Simulation summary

SiBO3Cl (Pc, no. 7) / vdW-DF-cx / density ρ: 2.05 g/cm^3
cerium copper phosphide CeCuP (P6_3/mmc, no. 194) / r2SCAN meta-GGA / maximum on-site magnetic moment: 0.96 μ_B / magnitude of the spin polarisation P at the Fermi energy: 0.0 %
ordered K0.5Li1.5S (P4/nmm, no. 129), gap: HSE06, wavelength: 589, thickness: 500 / an independent-particle absorption spectrum (r²SCAN+rVV10, shifted to HSE06's gap) / calculated absorption onset relative to the band gap: 0.20 eV / difference in optical absorption threshold between polarizations: 0.10 eV / linear absorption coefficient at a wavelength of 589 nm: 0.00 per μm / theoretical maximum solar cell efficiency for a film 500 nm thick: 0.0 % / RI at 589 nm: 1.97 / birefringence at 589 nm: 0.016
thorium rhodium silicide ThRhSi (I4_1md, no. 109) / r2SCAN meta-GGA / density ρ: 9.64 g/cm^3 / E_hull (compound itself excluded from the hull): 17 meV atom⁻¹ / cohesive energy of the solid: 6.38 eV per atom / DOS at E_F: 0.67 per eV per atom